crystal & space group & system & method & result \\
\hline
YFe2GeP & I4mm & As substituting for P, 1 in 5 & HSE06 & density of states N(E) averaged over approximately E$_F$ ± 0.4 eV 0.332 states/eV per atom \\
Ti$_3$ZrN & Pm-3m, No. 221 & neutral N vacancy, 35-atom simulation cell & PBEsol & density of states N(E) averaged over approximately E$_F$ ± 0.4 eV 0.982 states/eV per atom \\
Zn$_2$Ag$_4$YSr$_9$ & Cm, No. 8 & large pair separation & PBEsol & density of states N(E) averaged over approximately E$_F$ ± 0.4 eV 0.874 states/eV per atom; pair association energy (negative favors association) -0.039 eV \\
Au$_2$Nb & P6/mmm, No. 191 & Au-site Sb, 1 out of 18 & HSE06 & density of states N(E) averaged over approximately E$_F$ ± 0.4 eV 0.439 states/eV per atom \\